Calculations on Sr<sub>2</sub>GaSbSe<sub>5</sub> in Cmc2<sub>1</sub> (at 600 K) with r2SCAN+rVV10 yield a cubic forces at classical thermal displacements percent of harmonic of 28, a four phonon percent of heat carrying phonons scattering of 19 and a tunnelling percent of conductivity of 42.

Calculations on TaOI<sub>2</sub> in C2/m (at 600 K) with r2SCAN+rVV10 yield a cubic forces at classical thermal displacements percent of harmonic of 23, a four phonon percent of heat carrying phonons scattering of 17 and a tunnelling percent of conductivity of 2.